{"formula": "ScNiIrSi3", "sg": "I4/mmm", "xc": "the Boltzmann equation for a metal (on r2SCAN's electron-phonon coupling, with PBEsol's spin-orbit correction)", "electron MFP at 300 K (r²SCAN, incl. SOC correction if any) [nm]": 4.0, "ρ_ph(300 K) [μΩ·cm]": 48.60, "ρ(300 K) for 8 nm × 8 nm wire (r2SCAN, SOC-corrected where applicable) [μΩ·cm]": 56.2, "electron Drude lifetime τ_D at T = 300 K from r2SCAN, with spin–orbit correction if any [fs]": 8.0, "maximum-to-minimum directional resistivity ratio from r2SCAN with any spin-orbit coupling correction": 1.92, "r2SCAN electron-phonon resistivity at 300 K in the lowest-resistivity direction, including any SOC correction [μΩ·cm]": 40.82}
{"formula": "Ca₃Pd₂Zn₉", "sg": "Immm", "xc": "phonons alone in r2SCAN, at 300 K", "electron MFP at 300 K (r²SCAN, incl. SOC correction if any) [nm]": 6.6, "ρ_ph(300 K) from r2SCAN with any SOC correction [μΩ·cm]": 22.99}